r2SCAN meta-GGA predicts that Pb<sub>4</sub>Os<sub>6</sub>O<sub>19</sub> (I23) has a maximum local moment m<sub>max</sub> of 0.54 Bohr magnetons, a spontaneous magnetization of 0.00 T, an absolute value of the spin polarization at E<sub>F</sub> of 0.00 % and a min(E<sub>non</sub>-FM) − E<sub>FM</sub> of -26 meV per magnetic atom.

Boltzmann equation in r2SCAN gives LaCrO3 (Pnma) (remark: without scattering by spins) a ratio of κ<sub>L</sub> in the most conductive direction to that in the least conductive at 300 K (Boltzmann transport, r²SCAN) of 1.36, a lowest principal lattice thermal conductivity at 300 K from the phonon Boltzmann equation with r2SCAN force constants of 4.79 W/mK, a directionally averaged lattice thermal conductivity κ<sub>L</sub> at 300 K from the r2SCAN phonon BTE of 5.89 W/mK and a direction-averaged κ<sub>L</sub> (r2SCAN, 300 K, 20 nm grains) of 2.63 W/mK. In the lab, it shows a thermal conductivity of 0.04 W/(cm K) (perovskite).

derived from AMSET without the carriers' screening of phonons (r2SCAN's bands fitted to HSE06's, with spin-orbit coupling), and from the phonons' Boltzmann equation (r2SCAN+rVV10) gives KSb<sub>3</sub>O<sub>4</sub>Cl<sub>2</sub> (Amm2) a peak dimensionless figure of merit for electron carriers at 300 K with the calculated phonon thermal conductivity κ<sub>ph</sub> of 0.0259.

r2SCAN+U gives La<sub>2</sub>ZnNiO<sub>6</sub> (R-3) a net magnetic moment μ of 0.00 μB/atom.

r2SCAN meta-GGA gives PbZrO<sub>3</sub> (Amm2) a ρ<sub>calc</sub> of 7.84 g cm⁻³, an E<sub>hull</sub> (compound itself excluded from the hull) of 41 meV atom⁻¹ and an E<sub>coh</sub> per atom of 6.11 eV/atom. In the lab, PbZrO3 (Pbam) shows a density of 8.3 g/cm³.

r2SCAN meta-GGA gives ThCu<sub>2</sub>In (Fm-3m) a ħω_p (r²SCAN) of 5.45 eV, a ρ(300 K) for 8 nm × 8 nm wire from r2SCAN of 35.8 uOhm cm, a r2SCAN electron-phonon resistivity at 77 K in the Ziman approximation of 5.29 uOhm cm, a Drude relaxation time at 300 K (r2SCAN) of 6.9 fs, a r2SCAN phonon-limited TCR at 300 K of 0.341 % per K and a ratio of the largest to the smallest principal resistivity calculated with r2SCAN of 1.00.

r2SCAN meta-GGA gives the NiPtF<sub>6</sub>(01-12) surface (R-3) an ionization potential (IP) of 8.50 eV.

HSE06 hybrid DFT predicts that KLaTe<sub>2</sub> (R-3m) has a calculated lowest direct bandgap of 2.85 eV.

r2SCAN meta-GGA gives Mn<sub>2</sub>Ge (Fmmm) an average volume per atom of 14.4 Å³/atom.

an index that was given by hand gives La<sub>3</sub>Co<sub>2</sub>Sn<sub>7</sub> (Cmmm) (gap: HSE06, wavelength: 193, period: 100, width: 30, height: 150) (remark: with an index that was given by hand) an extinction ratio of the wire grid at 193 nm of 8.5 dB, a transmission of the wire grid at 193 nm of 27 %, an index of refraction of the film at 193 nm of 0.71 and a film extinction coefficient at 193 nm of 2.12.

r2SCAN+U gives rock-salt CaO (Fm-3m) an enthalpy of formation of -3.29 eV/atom. Experimentally, it has a formation enthalpy of -634.3 kJ/mol (rock-salt, 298 K).

r2SCAN meta-GGA predicts that Bi<sub>24</sub>Nb<sub>2</sub>O<sub>41</sub> (P222) has a shear modulus μ of 28 GPa and a Young's modulus of elasticity of 73 GPa.

AMSET without the carriers' screening of phonons (r2SCAN's bands fitted to HSE06's, with spin-orbit coupling) predicts that InSnTe<sub>3</sub> (R-3) (temperature: 900, bands: hse06, carriers: electrons, doping: 19) has a ratio of POP to total scattering rate for electrons in the pristine crystal at T = 900 K of 91 %, an inverse electron lifetime due to polar phonons in the impurity-free crystal at 900 K of 72.5 per ps and an AMSET thermopower at n = 10¹⁹ cm⁻³ and T = 900 K of -257 μV K⁻¹.

Boltzmann equation in r2SCAN+rVV10, with Mg's mass set to 112.4 predicts that Mg<sub>2</sub>CdSe<sub>3</sub> (Cc) (temperature: 300, grain: 20, mass of: Mg, mass: 112.4) has a relative weight of four-phonon processes in the scattering of heat-conducting phonons at 300 K after changing the mass of one atomic species (r2SCAN Boltzmann transport) of 21.8 %, a Λ<sub>50</sub> at 300 K (phonon BTE, r2SCAN, mass of one element changed) of 157.5 nm, a lattice thermal conductivity along the a axis at 300 K from the Boltzmann transport equation in r2SCAN with the atomic mass of one element changed of 8.03 W/mK, a b-axis lattice thermal conductivity at 300 K (BTE, r2SCAN) with the atomic mass of one element changed of 7.70 W/mK, a c-axis lattice thermal conductivity at 300 K from the Boltzmann transport equation in r2SCAN with the atomic mass of one element altered of 7.84 W/mK and a mean LTC at 300 K and 20 nm grain size from BTE calculations with the r2SCAN meta-GGA after changing one element's atomic mass of 1.90 W/mK.

r2SCAN+rVV10 gives BaAuBi (P-6m2) a bulk elastic modulus of 47 GPa.

r2SCAN+U gives FeTiO<sub>3</sub> (P-1) (gap: own, wavelength: 589, thickness: 500) a calculated energy of the absorption threshold above the fundamental gap of 0.07 eV, a calculated Kane energy parameter of the lowest vertical band-to-band transition of 0.05 eV, an optical constant n at 589 nm of 2.88 and an optical anisotropy Δn (589 nm) of 0.160. In the lab, FeTiO3 (ilmenite, R-3) shows a refractive index of 2.7 (at 589 nm, in the basal plane).